DFT results

| Compound | Space group | System | Functional | Remark | Result | observed |
|---|---|---|---|---|---|---|
| Si3N4 on the polar faces of Al0.25Ga0.75N | - | N atom (bonded to 3 Si at 1.73 to 1.86 Å; 3.0 Å from the defect's centre; 3.9 Å into the amorphous Si3N4 from the interface at the N face (000-1) of Al0.25Ga0.75N) at an N vacancy (charge +2; spin moment 1 μB; 1.8 Å into the amorphous Si3N4 from the interface at the N face (000-1) of Al0.25Ga0.75N) in a stack | r2SCAN ΔSCF on HSE06 geometries | atoms' shifts narrowly missed their lab check; one small model of the interface; the mean of any spin-split line; includes this model's interface dipole | N 1s core-level shift relative to the mean binding energy inside defect-free Al0.25Ga0.75N 1.24 eV | - |
| GaAs (gallium arsenide) | - | hydrogen at an interstitial site, charge +1, C3v symmetry, local vibrational mode: the highest of 2, mainly a stretch of As-H | r2SCAN | - | mode kinetic energy fraction on the defect H 0.99; angle between ⟨111⟩ and the displacement of the defect H atom 0 deg | - |
| O_i in an Pt(111)/a-ZrO2/Pt(111) stack | - | 0.9 Å from the outermost electrode layer at interface 2, areal density 9.9×10¹³ cm⁻² | r2SCAN | one site in one model | number of electrons donated to the metal gate by the defect, Bader partitioning -0.89; shortest bond length of the O atom, to Pt 2.06 Å; Bader partial charge of O -0.96 e | - |
| amorphous HfO2 with 6.7 OH per nm² | - | reaction OH* + BuPO3H2 → O2P(OH)Bu* + H2O (BuPO3H2 = butylphosphonic acid), 1.19 nm² cell, gas at 10 Pa | transition-state theory on optB88-vdW//r2SCAN+rVV10 | r2SCAN+rVV10 missed its lab check on sticking probabilities; a higher saddle may lie on the way; a lower path may exist; one patch of a glass that a learned potential made; with estimated vibrations | log10 of the net turnover frequency in s⁻¹ at 150 °C, neglecting competing reactions 4.3; log10 of the net turnover frequency in s⁻¹ at 250 °C, neglecting competing reactions 4.3; log10 of the net turnover frequency in s⁻¹ at 350 °C, neglecting competing reactions 4.3; log10 of the net turnover frequency in s⁻¹ at 450 °C, neglecting competing reactions 4.2 | - |
| Al-doped HfO2/SiO2 gate stack on Si(001) | - | mean line of the regular Si atoms inside the Si in a stack | HSE06 ΔSCF | one small model of the interface | silicon 2p photoelectron binding energy Eb below the Si valence-band top, calibrated to one experimental reference line 99.14 eV | - |
| 3C-SiC (F-43m) with N on 1.56% of the C sites (7.6×10²⁰ cm⁻³) | - | periodic array of neutral dopants, at the undoped r2SCAN lattice, no spin-orbit coupling | HSE06 on r2SCAN geometries | not checked against measurements | VBM shift upon doping, with host-core alignment -0.029 eV; Bloch character retained by the valence band edge 97 %; percentage contribution of nitrogen to the valence band maximum (VBM) 0.4 %; shift of the conduction band minimum on doping, referenced to the host atomic cores -0.067 eV; spectral weight retained by the conduction band edge 99 %; N share of the CB edge 0.9 % | - |
| bilayer of MoSSe (S-Mo-Se from the bottom) on MoSe2 in AbA AcA stacking | - | sites labeled bottom to top, uppercase for anions and lowercase for cations, strained to the same lattice parameter | r2SCAN+rVV10 | not checked against measurements | E − E(AbA BaB) 72.40 meV per unit cell; perpendicular distance between facing atomic planes of neighbouring layers 3.744 Å; ΔV (top vacuum − bottom vacuum) 678.3 mV | - |
| amorphous Ga-Zn-O with Ga:Zn = 1:5 | - | Ga atom (bonded to 4 O; 3.03 Å from the defect) at an O vacancy holding one H (charge +1; as H on metal; the missing O was bonded to 2 Ga and 1 Zn; nearest metals Ga at 1.7 Å, Zn at 1.8 Å, Ga at 3.0 Å, Zn at 3.5 Å and Zn at 3.5 Å) | LAK on r2SCAN geometries | such values missed their lab check; a learned potential made the glass; includes a lasting rearrangement of the glass; the sign means little, as η is near 1 | ⁷¹Ga C_Q -12.3 MHz | - |
| ordered Hf0.5Zr0.5O2 | Cmmm, #65 | zirconium-site indium | DD-RSH-CAM | a lower state may be missing; the carriers may be the host's own; a charge may not be stable; this method missed its lab check | (+/0) charge transition level above the VBM 0.72 eV; donor ionization energy (+/0) 5.74 eV | - |
| R3m phase of InGaZnO4 with tin impurities occupying 4% of the indium lattice sites (4.9×10²⁰ per cm³) | - | layered Ga/Zn ordering, periodically repeated neutral impurities, r2SCAN lattice of the pure host crystal, spin-orbit coupling not included | r2SCAN | the same calculation in HSE06 missed its lab check | cc component of the optical mass tensor for undoped host bands rigidly filled to the same electron density 0.355 m_e; optical effective mass normal to c of the undoped host at the same electron density in the rigid-band approximation 0.354 m_e | - |
| aqueous cleavage of the Si-Si bond of SiH2(OH)-SiH2BH3⁻ (a cluster model of boron-doped silicon) by water | - | microsolvated by 3 additional waters, in pure water, direct adduct-free channel | PBE0-D3(BJ)/SMD//B3LYP-D4 | this method missed its lab check | effective activation Gibbs energy at 25 °C (maximum rise above the lowest preceding minimum, reactants included) 166.1 kJ/mol; base-10 logarithm of the per-bond Eyring rate (s⁻¹) in neat water at 25 °C -16.3 | - |
| amorphous phase of In-Ga-Zn-O with 2:1:1 cation stoichiometry | - | Zn atom (bonded to 4 O; 3.84 Å from the defect) at an O vacancy holding one H (charge +1; as H on metal; the missing O was bonded to 2 Ga and 1 Zn; nearest metals Ga at 1.8 Å, Zn at 1.9 Å, Ga at 2.6 Å, Ga at 2.7 Å and Ga at 3.7 Å) | HSE06 on r2SCAN geometries | such values missed their lab check; a learned potential made the glass | ⁶⁷Zn NMR quadrupolar coupling parameter C_Q 31.8 MHz | - |
| gas-phase reaction RuO4 + Si(OH)3(Si(OH)3) → RuO2(OSi(OH)3)2 | - | second reactant: a molecular model of an oxygen vacancy, which is an Si-Si bond; surface modeled: silica | r2SCAN-D4 on a saddle from the learned potential OrbMol-v2 | not checked against measurements; DFT didn't confirm this saddle | relative electronic energy ΔE of the singlet TS (separated reactants as zero) -6.4 kJ/mol | - |
| a free-standing (101) film of 4 cation layers cut from polar orthorhombic (Pca21) ZrO2 | - | polar axis c, with 1 × (F⁻ added on the positive face and O replaced by F on the negative face) per 37 Å² cell | r2SCAN+rVV10 | not checked against measurements | E_surf (mean of both faces, relative to the crystal and free HF and H2O at 0 K) 1.2 J/m²; total energy referenced to the monoclinic (P21/c) bulk crystal and isolated HF and H2O at T = 0 K 738.6 meV per cation; energy of the parent bulk crystal relative to the bulk monoclinic (P21/c) phase 34.8 meV per cation; ΔE per added surface charge pair vs. the bare slab (HF consumed, H2O released, ΔE < 0 is favorable) -3.484 eV; E_vac(P+ face) − E_vac(P− face) -0.69 eV; ionization potential change ΔI compared with the bare slab (bulk valence band top to vacuum level, both faces averaged) 1.17 eV | - |
| AlN(0001) with 75% NH2 and 25% NH3 on the top-layer Al sites | - | Cl atom (in Cl3Si; bonded to Si; one of 3 alike) of reacted SiCl4 (split into Cl3H2NSi (with NH2 from the slab, with no bond to the surface) and Cl (on Al)), areal coverage of 1.00 per square nanometer | r2SCAN on r2SCAN+rVV10 geometries | the slab has an unscreened polarization field; other products may be lower | initial-state Bader charge of Cl (no core hole) -0.75 e; Bader charge on Cl in the core-hole state, including the charge of the hole 0.04 e; change in adsorbate Bader electron population from the ground state to the core-hole state (overestimates electron transfer) 0.13; spread of initial-state Cl 2p3/2 binding-energy shifts over like sites (maximum minus minimum) 0.06 eV | - |
| Mg + Fe system (two neutral atoms in free space) | - | lowest state found, referenced to the free atoms | scalar-relativistic CCSD(T) | not checked against measurements | pair interaction energy at an interatomic distance of 1 Å 57.08 eV; pair interaction energy at an interatomic distance of 1.1 Å 36.58 eV; pair interaction energy at an interatomic distance of 1.3 Å 16.16 eV; pair interaction energy at an interatomic distance of 1.4 Å 11.37 eV; pair interaction energy at an interatomic distance of 1.5 Å 7.981 eV; pair interaction energy at an interatomic distance of 1.6 Å 5.664 eV | - |
| Au | Fm-3m, #225 | under uniaxial tension along [110], all other stress components relaxed | r2SCAN | - | elastic modulus E in the small-strain limit 51 GPa | - |
| 4H-SiC | P63mc | Cr on Si's site, on the quasi-cubic site of Si, net spin 3 μB at charge -1 and 4 μB at charge -2 | HISS | this method missed its lab check | (-/2-) charge transition level above the VBM 3.22 eV; (-/2-) charge transition level below the CBM 0.46 eV | SiC (4H, P63mc): defect level below the conduction band = 0.15 eV (for Cr, double acceptor, (-/2-) charge transition, hexagonal site, 51Cr implanted, DLTS), defect level below the conduction band = 0.18 eV (for Cr, double acceptor, (-/2-) charge transition, quasicubic site, 51Cr implanted, DLTS) |
| gas-phase reaction Ag(dmap) + H2O → Ag(OH) + Hdmap | - | dmap: 1-dimethylamino-2-propoxo | PBE0-D3(BJ) | - | magnitude of the imaginary vibrational frequency at the first-order saddle point 349 cm⁻¹; TS O-H bond distance (cleaving bond) 1.130 Å; TS Ag-O bond distance (cleaving bond) 2.396 Å; forming O-H bond length in the transition state 1.309 Å; forming Ag-O bond length in the transition state 2.268 Å | - |
| ML MoS2 atop polar ML α-In2Se3 | - | √7×√7 on 2×2 cells, rotated by 19°, the polar layer strained to fit, the polar layer's dipole away from MoS2, which lies on its sixfold side | rev-vdW-DF2 with spin-orbit coupling | not checked against measurements | valence band maximum relative to the vacuum above (at K in the supercell's folded zone) -6.093 eV; wavefunction weight on layer 1 from the bottom at the valence band edge Ev 0.00 %; wavefunction weight on layer 2 from the bottom at the valence band edge Ev 100 %; E_CBM − E_vac (top-side vacuum, Γ of the supercell BZ) -5.753 eV; fraction of the CBM probability density in layer 1 from the bottom 80 %; fraction of the CBM probability density in layer 2 from the bottom 20 % | - |
| the reaction AlClF* → AlF* + Cl* on Al/Ir-terminated IrAl(110) | - | - | rev-vdW-DF2 | this method missed its lab check | Ea from the adsorbed reactant 0.41 eV | - |
| gaseous OsI3⁻ | - | quintet, anion of: osmium triiodide | ωB97M-V//ωB97X-D3(BJ) | - | electronic energy of the S = 1 state relative to the S = 2 state 0.51 eV | - |
| BaTiO3 (barium titanium oxide) | P4mm, #99 | tetragonal perovskite structure, in tension along [001], other stresses relaxed | r2SCAN | in r2SCAN the structure is unstable, or nearly so, even before it's strained | deformation energy ΔE at 1% strain in tension 0.3 meV/atom; deformation energy ΔE at 2.5% strain in tension 1.9 meV/atom; deformation energy ΔE at 5% strain in tension 6.3 meV/atom; deformation energy ΔE at 7.5% strain in tension 12.4 meV/atom; deformation energy ΔE at 8.1% strain in tension 14.0 meV/atom; deformation energy ΔE at 8.8% strain in tension 15.8 meV/atom | - |
| Si(100)(2×1) with two H atoms per dimer (one on each Si) | - | etch step (*Si)SiH3 → *SiH + SiH2(g) (SiH2 leaving; once the site has reacted with 2 H2), 1.18 nm² surface cell | HSE06-D3(BJ)//r2SCAN+rVV10 with a ωB97M-V cluster correction | r2SCAN+rVV10 missed its lab check on desorption; may include the relief of strain in an etched pit | energy of reaction to form the isolated products 2.57 eV | - |